First-principles data

- Li2HfSe3 (C2/m), (001) surface: r²SCAN+rVV10 (remark: may be polar) surface energy 1.19 J/m²
- Tl4SiS4 (Cc), (10-1) surface: r2SCAN surface energy 0.12 J/m²
- Pd5Au2Sn(001) (I4/mmm): r2SCAN surface energy 1.52 J/m²
- Ag3BiTe3 (R-3), (10-11) surface: r2SCAN surface energy 0.24 J/m²
- WMn2B4 (Immm), (114) surface: r2SCAN surface energy 2.16 J/m²
- ZrIr (Cmcm), (010) surface: r2SCAN surface energy 1.80 J/m²
- NbGaGe (Cmcm), (010) surface: r2SCAN surface energy 1.16 J/m²
- brownmillerite C4AF(010): r2SCAN (remark: may be polar) surface energy 2.03 J/m²
- BaSn3S4 (R-3m), (01-18) surface: r²SCAN+rVV10 surface energy 0.28 J/m²
- wurtzite mercury(II) selenide(21-30): r²SCAN+rVV10 surface energy 0.27 J/m²
- BaLa8CoSi6O26(0001) (P3): r2SCAN surface energy 0.80 J/m²
- AgMgGaTe3 (Cm), (100) surface: r2SCAN (remark: may be polar) surface energy 0.36 J/m²
- K6Si2OS6(12-1) (P21/c): r2SCAN (remark: perhaps lowered by a distortion) surface energy 0.36 J/m²
- Zr3Cu3C (Fd-3m), (100) surface: r2SCAN surface energy 2.11 J/m²
- Sm3Co2Ge3(170) (Cmcm), non-spin-polarized: PBEsol surface energy 1.19 J/m²
- Cu13Ga2(001) (C2/m): r2SCAN surface energy 1.56 J/m²